Task: estimate the r2SCAN+rVV10 result for Mg in place of Hf at the 180° domain wall on (100) in polar orthorhombic (Pca21) HfO2 (with the tetragonal pattern kept and the polar layers in register, charge -2, defect at (0, 0, 0) of the non-polar parent's cell, one defect per 51 Å² of wall) (remark: not checked against measurements; uncorrected for its images' field, which can attract the wall).
Answer: size of its energy difference between the two domains 0.006 eV

Task: estimate the r2SCAN on r2SCAN+rVV10 geometries result for substitutional N_O defect at the (010) 180° domain wall of Pca2_1 Hf₀.₅Zr₀.₅O₂ (with the tetragonal pattern kept and the polar layers in register, cations ordered in planes that alternate along c, at -1% biaxial strain across the polar axis, charge -1, defect at (0.25, 0.75, 0.25) of the non-polar parent's cell, 3-fold O site, one defect per 53 Å² of wall) (remark: not checked against measurements; uncorrected for its images' field, which can attract the wall).
Answer: size of its energy difference between the two domains 0.034 eV